First-principles data

- Mn substituting for Si at the Σ5 (310)[001] symmetric tilt grain boundary in fluorite CoSi2, most stable site, one solute atom per 0.89 nm²: r2SCAN d_min(Mn-Co) at the Mn solute 2.43 Å, d_min(Mn-Si) at the Mn solute 2.45 Å, Bader charge of the manganese solute 0.76 e, Hirshfeld magnetic moment of the Mn solute 3.66 μB, manganese solute atomic volume from Voronoi analysis 14.7 Å3